Calculated properties

Crystal  Case  Method  Remark  Core-level O 1s binding-energy shift (relative to the mean over O's sites in the perfect crystal) [eV]
monoclinic hafnia  Si–vacancy complex (Si_{Hf}–V_{O}), charge +2, on the O site with 3 Hf at 2.04 to 2.14 Å and the O site with 4 Hf at 2.14 to 2.25 Å, atom: O with 1 Si at 1.70 Å and 2 Hf at 2.14 to 2.66 Å, part of the defect  HSE06 ΔSCF on r2SCAN geometries  such values missed their lab check  1.21